{"formula": "α-germanium telluride", "sg": "R3m", "xc": "PBEsol", "remark": "without LO-TO splitting", "highest Γ-point phonon frequency [cm⁻¹]": 124, "lab value": "highest zone-centre phonon 140 cm⁻¹ (rhombohedral, A1 mode, Raman)"}